Calculated properties

Calculations on the (111) surface of Ag in Fm-3m (9.6 Å film) with SCC-DFTB (tight binding) yield a γ_surf of 1.06 J/m2. Measurements on Ag (Fm-3m) find a mean surface energy of 1.14 J/m².
With PET-OMat-S (machine-learned potential), we obtain for substitutional antimony on the tellurium site in PbCdSeTe in R3m, No. 160 (under +3% of biaxial strain in the (0001) plane (on the ordered crystal's own axes), 1 in 7) a substitutional energy of 1.22 eV.
With r2SCAN meta-GGA, we obtain for K2TaNbO6 in Imm2, No. 44 a maximum phonon frequency at Γ (simulation cell) of 914.2 1/cm.
Calculations on a (111) surface slab of Ta (about 10 Å thick, with Fe for the outermost Ta) with DFT-LDA (remark: doubtful) yield a workfunction of 4.11 eV.